Calculated properties

| formula | case | theory | remark | result |
|---|---|---|---|---|
| vacuum-separated Hf0.5Zr0.5O2 (111) slab containing 8 cation planes and constructed from the nonpolar orthorhombic structure (space group Pbcn) | indexed on a 4.9 × 5.7 × 5.2 Å cell, Hf and Zr in alternate planes, bare | r2SCAN+rVV10 | not checked against measurements; it may have no barrier to the lower form; only metastable | mean bond length in cation layer 1 (counted from the face with the higher vacuum level) 2.052 Å; mean bond length in cation layer 2 (counted from the face with the higher vacuum level) 2.088 Å; mean bond length in cation layer 3 (counted from the face with the higher vacuum level) 2.088 Å; mean bond length in cation layer 4 (counted from the face with the higher vacuum level) 2.089 Å; mean bond length in cation layer 5 (counted from the face with the higher vacuum level) 2.090 Å; mean bond length in cation layer 6 (counted from the face with the higher vacuum level) 2.088 Å |
| free-standing ZrO2 slab (parent phase: cubic Fm-3m, orientation: (111), cation layers: 5) | at +3% biaxial strain, bare, held to its symmetry | r2SCAN+rVV10 | not checked against measurements; keeps its phase only while its symmetry is held | mean bond length in cation layer 1 (counted from the surface, mean of both faces) 2.218 Å; mean bond length in cation layer 2 (counted from the surface, mean of both faces) 2.209 Å; mean bond length in cation layer 3 (counted from the surface, mean of both faces) 2.218 Å |
| freestanding Al2O3 thin film with (010) surfaces and 12 cation layers derived from the bulk θ structure (C2/m) | indexed on a 11.8 × 2.9 × 5.6 Å cell, bare | r2SCAN+rVV10 | not checked against measurements | mean bond length in cation layer 1 (counted from the surface, mean of both faces) 1.833 Å; mean bond length in cation layer 2 (counted from the surface, mean of both faces) 1.812 Å; mean bond length in cation layer 3 (counted from the surface, mean of both faces) 1.849 Å; mean bond length in cation layer 4 (counted from the surface, mean of both faces) 1.850 Å; mean bond length in cation layer 5 (counted from the surface, mean of both faces) 1.849 Å; mean bond length in cation layer 6 (counted from the surface, mean of both faces) 1.849 Å |